First-principles data

At the r2SCAN+rVV10 level, hexagonal KSc<sub>2</sub>AsS<sub>2</sub> (space group P6<sub>3</sub>/mmc) shows a bulk modulus of 64 GPa. At the r²SCAN level, rhombohedral Hf<sub>12</sub>ZrN<sub>7</sub> (space group R-3) shows a density of 12.79 g/cm³, an energy above competing phases of 94 meV/atom, a cohesive energy of 7.11 eV/atom and a states at Fermi level of 0.58 per eV per atom.